First-principles data

Within r²SCAN+rVV10, the band of the symmetric N-H stretch of weakly hydrogen-bonded NH2 bonded to Hf and Si (mixed with the symmetric N-H stretch of weakly hydrogen-bonded NH2 bonded to Si; one mode per cell) at the reacting site after the step N-H* + HfCl4 → N-HfCl3* + HCl on amorphous Si3N4 with 4.3 NH2 and 4.3 NH per nm² (1.2 nm² cell) (remark: not checked against measurements; one small patch, and a learned potential made the glass; the product may have lower forms) is found to have an infrared intensity I_⊥ (per cell, field perpendicular to the surface plane) of 0.0 km/mol.